DFT results

At the CCSD(T)//ωB97X-D3(BJ) level, the gas-phase ligand exchange AlF3 + AlH3 → AlHF2 + AlH2F (remark: not checked against measurements) shows a reaction enthalpy at 298 K of -21.4 kJ/mol.
According to r²SCAN+rVV10//rev-vdW-DF2, the reaction Mo(s) + MoO2Br2(g) → MoBr2(s) + MoO2(s) (remark: this method missed its lab check, putting depositions too far uphill) has an electronic reaction energy of -2.97 eV, a reaction free energy with each gas at 1 bar (200 °C) of -1.77 eV, a reaction free energy with each gas at 1 bar (300 °C) of -1.53 eV and a reaction free energy with each gas at 1 bar (400 °C) of -1.30 eV.
According to DFT (r2SCAN), V_Si in 4H-SiC (4H polytype, charge -4, on the Si site with 4 C at 1.88 to 1.89 Å, atom: C with 3 Si at 1.77 Å, 2.1 Å from the defect) has a Bader charge of C (ground state) of -2.65 e and a change in the Bader charge of C (from the perfect crystal) of 0.08 e.
At the DFT (r2SCAN) level, Pca2₁ ZrO2 with Ga on 3.12% and Nb on 3.12% of the cation sites (unstressed, one Zr30GaNbO64 SQS, uniform polarization inversion, SA-type oxygen displacement across the cation planes, Pbcm structure on the path) (remark: the same calculation in r2SCAN+rVV10 missed its lab check; real films switch at far lower fields) shows an intrinsic coercive field from the path's steepest slope (forward) of 13.2 MV/cm and an intrinsic coercive field from the path's steepest slope (backward) of 13.1 MV/cm.
At the DFT (PBEsol) level, Gd,Ta co-doped antipolar orthorhombic Pbca HfO2 with 6.25% Gd and 6.25% Ta on the cation sites (zero pressure, one Hf28Gd2Ta2O64 SQS) (remark: not checked against measurements) shows a shortest edge of the pseudocubic cell of 5.009 Å, a middle edge of the pseudocubic cell of 5.062 Å and a longest edge of the pseudocubic cell of 5.227 Å.
According to HISS, F occupying the oxygen site in underdense a-InGaZnO4 (ρ = 5.53 g cm⁻³) (O site with bonds to Ga (1.81, 1.90 Å) and In (2.14 Å) before defect formation, εF at the CBM, μ = ½E(F2) and ½E(O2)) (remark: a learned potential made the glass; not checked against measurements; one site in one model) has a formation energy (charge +1) of -0.85 eV.
According to a collision-limit estimate on PBE0-D3(BJ), the gas-phase reaction Cr(C6H6)2 → Cr(C6H6) + C6H6 (remark: not checked against measurements) has a log10 of an upper bound on the high-pressure rate constant in s⁻¹ (200 °C) of 0.7, a log10 of an upper bound on the high-pressure rate constant in s⁻¹ (300 °C) of 4.4 and a log10 of an upper bound on the high-pressure rate constant in s⁻¹ (400 °C) of 6.9.
According to r²SCAN+rVV10, a 5-atom W cluster on monolayer 1T-PtSe2 (remark: this method missed its lab check; reactions weren't searched for, so a lower one may exist) has an energy of a form that breaks surface bonds, relative to the lowest intact form of -9.44 eV.